First-principles data

According to DFT-r2SCAN, Si: silicon with 3 N added, in charge state −1, structure e32ec5 has a total energy change from the initial state of -5.48 eV.